Calculated properties

We ran LDA on a 2D slab of orthorhombic ordered GeTe0.5Se0.5 [Pmc2_1, no. 26] (2 layers) (remark: doubtful: the cells may differ in a second way, such as a distortion that only some of them made, so their differences needn't come from the stated change) and found that its electron affinity (EA) is 4.0 eV.

We ran PBEsol on TaNbV2O10 [Pm] and found that its average electron effective mass is 1.43 m_0.

When Fe substituting for Ru in marcasite-type RuSb2 [Pnnm] (under -2.4% of biaxial strain in the (001) plane, 12.5% Fe) is calculated with PBE (remark: doubtful: the moment doesn't fit the electron count, so bands are partly filled on this k-mesh), the net μ_spin per cell is 0.580 μB and the maximum atom-resolved spin moment is 0.802 μB.

When the (100) surface plane of double perovskite Sr2CoReO6 (5.6 Å film) is calculated with PBE (remark: not the ground state), the magnetic moment per atom is 0.2 μB per atom.

When bromine incorporated on the tellurium sublattice (site 2 of 2) in monoclinic ordered MgS0.75Te0.25 [Pm, no. 6] (1 in 4) is calculated with r2SCAN, the substitution energy E_sub is 0.7 eV.

We ran vdW-DF-C09 on monoclinic ZrVS2Se2 [Pm, no. 6] and found that its calculated bandgap is 0.0 eV.

We ran PBEsol on the (0001) surface plane of hexagonal vanadium digermanide [P6_222, no. 180] (6.6 Å film) and found that its surface energy is 1.8 J/m^2.

When a 2D slab of rhombohedral Sb2SSeTe [R3m, no. 160] (3 layers) is calculated with r2SCAN+D3(BJ), the cleaving energy is 0.4 J/m^2.

When a neutral vacancy on the strontium sublattice in monoclinic SrMn2O4 [C2/c, no. 15] (28-atom cell, from the pure elements) is calculated with r2SCAN (remark: doubtful: it includes the strain energy of another functional's geometry), the E_form is 8.4 eV.

We ran PET-OMat-S (machine-learned potential) on Co2Cu2Al [Imm2] and found that its isotropic shear modulus μ (Hill approximation) is 58.78 GPa, its Hill-averaged Young's modulus is 156.5 GPa, its Poisson's ratio (Hill) is 0.331, its aggregate compressional wave velocity VP is 5.510 km s⁻¹, its isotropic aggregate VS is 2.768 km s⁻¹ and its θD from the mean sound velocity is 406.3 K.

When a (100) film of MgSiO3 (about 12 Å thick (on the ordered crystal's own axes), with Se for the outermost O) is calculated with PBE, the electron affinity (EA) is 3.1 eV.

We ran LDA on Sb substituting for Se in Cd2SeTe [R3m] (1 in 7) (remark: doubtful: the moment doesn't fit the electron count, so bands are partly filled on this k-mesh) and found that its net μ_spin per cell is 0.778 μB and its maximum atom-resolved spin moment is 0.136 μB.